GaAlN2 (space group R-3m), -0.8% uniaxial strain along [0001] by GGA-PBEsol → bulk modulus K 255 GPa